In5As4Sb (space group R3m) by DFT-LDA → theoretical electronic band gap 0.00 eV
trigonal AlGa$_{2}$N$_{3}$ (space group P3m1) by SevenNet-0+D3(BJ) (machine-learned potential) → formation enthalpy -0.92 eV per atom
tetragonal Co$_{9}$S$_{8}$ (space group I4/mmm), neutral Co-on-S antisite (4-fold site), 34-atom simulation cell, Co-rich chemical potentials by PET-OMat-S (machine-learned potential) → defect formation enthalpy ΔH$_{f}$ 2.92 eV
Hf5Al2C3 (space group C2/m), Cd substituting for Al, 1 in 6 by DFT (PBE) → unit cell dimension a 5.694 Å, lattice parameter b 3.288 Å, lattice constant c 17.25 Å, average bond length at the dopant site (12 nearest neighbors) 3.182 Å, ΔV/V (per-atom volumes) 0.944 %
wurtzite MgTe (space group P63mc), (10-10) surface, 16.0 Å film by DFT (PBE) → E$_{vac}$ − E$_{VBM}$ 5.81 eV
orthorhombic Ti$_{2}$CN (space group Amm2), neutral vacancy on the N sublattice (site 3 of 3), vs. pure elements, 24 atoms/cell by MACE-MPA-0 (machine-learned potential) → defect formation enthalpy ΔH$_{f}$ 3.08 eV
monoclinic Sn$_{2}$ZrGeO$_{8}$ (space group Pm) by DFT (PBEsol) → mass per unit volume 6.279 g/cm³, ⟨d$_{NN}$⟩ 1.996 Å, unit cell dimension a 4.706 Å, lattice parameter b 3.148 Å, lattice constant c 9.447 Å, interaxial angle β in the conventional cell 90.83 deg
rhombohedral MgSiP$_{2}$ (space group R-3m), (10-10) face, 7.1 Å thick by r2SCAN meta-GGA → electron work function 4.83 eV
rhombohedral InCo$_{4}$Fe$_{2}$Sb (space group R-3m), substitutional Sn impurity at the In site, substituted fraction x = 1/4 by DFT (PBE) (remark: doubtful) → near-Fermi-level density of states (DOS, window half-width ≈ 0.4 eV) 0.752 states/eV per atom, electron spin polarization in an energy window around E$_{F}$ -50.08 %
trigonal Al$_{3}$Cu$_{2}$ (space group P-3m1) by DFT-LDA → near-Fermi-level density of states (DOS, window half-width ≈ 0.4 eV) 0.268 states/eV per atom
cubic GeC$_{7}$ (space group P-43m) by DFT-LDA → V/N 7.0 Å3/atom
ε-FeSi-type NiSi, (001) face, 4.5 Å thick by DFT (PBE) → near-Fermi-level density of states (DOS, window half-width ≈ 0.2 eV) 0.399 states/eV per atom
orthorhombic AlSc$_{2}$N$_{3}$ (space group Immm) by DFT-LDA → theoretical minimum direct band gap 1.503 eV
trigonal HfSiC$_{2}$ (space group P3m1), substitutional N impurity at the C site (next to 1 Si), substituted fraction x = 1/16 by DFT (PBE) → substitution energy E$_{sub}$ -2.39 eV
trigonal Al$_{2}$AsP (space group P3m1), (11-20) face, 9.9 Å thick by DFT (PBE) → ⟨d$_{NN}$⟩ 2.383 Å, height difference between the highest and lowest nuclei in the film 8.515 Å, shortest interatomic distance d$_{min}$ 2.317 Å
MoReNi4 (space group C2/m), (100) surface, 11.5 Å film by DFT (PBEsol) → theoretical electronic band gap 0.00 eV
monoclinic Sc$_{5}$YN$_{6}$ (space group P2/m), substitutional C impurity at the N site (site 4 of 4), substituted fraction x = 1/12 by r2SCAN meta-GGA → unit cell dimension a 5.627 Å, lattice parameter b 3.249 Å, lattice constant c 7.963 Å, average bond length at the dopant site (6 nearest neighbors) 2.303 Å, ΔV/V (per-atom volumes) 1.000 %
GaSb-I, neutral Sb-on-Ga antisite, 32-atom simulation cell, Sb-rich chemical potentials by DFT (PBE) (remark: doubtful) → defect formation enthalpy ΔH$_{f}$ 1.14 eV
W2MoSi6 (space group C222), (001) surface, 19.9 Å film by DFT (PBE) → surface energy γ 1.97 J/m^2
triclinic BiSb$_{3}$S$_{2}$Te$_{4}$ (space group P1), neutral Te-on-Sb antisite (site 2 of 3), vs. pure elements, 30 atoms/cell by vdW-DF-cx → defect formation enthalpy ΔH$_{f}$ 0.90 eV
monoclinic NbNiO$_{4}$ (space group P2/c), (001) face, 9.9 Å thick by r2SCAN meta-GGA → ⟨d$_{NN}$⟩ 1.860 Å, height difference between the highest and lowest nuclei in the film 9.523 Å, shortest interatomic distance d$_{min}$ 1.822 Å
rhombohedral GaInSe$_{2}$ (space group R3m), ultrathin sheet, number of layers: 1 by PBE+D3 (remark: doubtful) → E$_{vac}$ − E$_{VBM}$ 5.84 eV
rutile-type RuO$_{2}$, (001) face, 6.2 Å thick by DFT (PBEsol) → electron work function 4.50 eV; vs experimental value: RuO2 (tetragonal, P42/mnm): work function = 5.2 eV
TaGa3, (100) film, about 10 Å thick, with Pd for the outermost Ga by DFT (PBEsol) → near-Fermi-level density of states (DOS, window half-width ≈ 0.2 eV) 0.729 states/eV per atom
tetragonal MoTaN (space group P4/nmm), (100) face, 7.7 Å thick by DFT (PBE) → surface energy γ 3.12 J/m^2
HfTi2ZrO8 (space group P422) by DFT (PBEsol) (remark: doubtful: the cell and its end members may not have kept one structure) → ΔH$_{mix}$ relative to Hf$_{3}$ZrO$_{8}$ (P-42m) and Ti$_{3}$ZrO$_{8}$ (P-42m) -44.14 meV per atom
rhombohedral MoTa$_{3}$O$_{6}$ (space group R3) by DFT (PBEsol) → near-Fermi-level density of states (DOS, window half-width ≈ 0.4 eV) 0.537 states/eV per atom
monoclinic SiC (space group Cm), (010) face, 4.2 Å thick by PET-MAD-S 1.6 (machine-learned potential) → surface energy γ 1.47 J/m^2; vs experimental value: SiC (phase not stated): mean surface energy = 2.8 J/m² (ceramic)
Zr3GeO8 (space group I-42m), neutral O vacancy (3-fold site), 24-atom cell, from the pure elements by DFT-LDA (remark: doubtful: it includes the strain energy of another functional's geometry) → defect formation enthalpy ΔH$_{f}$ 6.76 eV
Ga3As2Sb (space group Imm2), (010) surface, 18.5 Å film by revPBE → electron affinity χ 3.65 eV
rutile-type RhO$_{2}$ by DFT (PBE) → V/N 10.6 Å3/atom
monoclinic TiHfGe$_{2}$Te$_{8}$ (space group Cm), ultrathin sheet, number of layers: 1 by HSE06 hybrid DFT → electron affinity χ 3.99 eV